Calculated properties

Within HISS, orthorhombic VCoSiGe (Pmm2, No. 25) (SL with (m, n) = (1, 1)) is found to have a theoretical band gap E_g of 0.00 eV.

Pd3Cu2 (R-3m) was studied in HISS, where its theoretical band gap E_g equals 0.00 eV.

chalcopyrite MgSnSb2 was studied in r2SCAN, where its theoretical band gap E_g equals 0.75 eV.

YPd2SiP (I4mm) was studied in PBEsol, where its theoretical band gap E_g equals 0.00 eV.